Calculated properties

DD-PBE0 on HSE06 geometries run on A-lanthanum oxide, native O interstitial complexed with a native O interstitial, charge -1, spin 1/2, about C1 symmetry, nucleus: La with 8 O at 2.34 to 2.87 Å, 2.71 Å from the atom with the most spin (remark: this charge is never the stable one; the isotropic part lacks core polarization) finished: ¹³⁹La Fermi contact hyperfine coupling = -20.2 MHz, ¹³⁹La dipolar hyperfine term A_dip (A∥ = A_iso + 2A_dip) = 1.99 MHz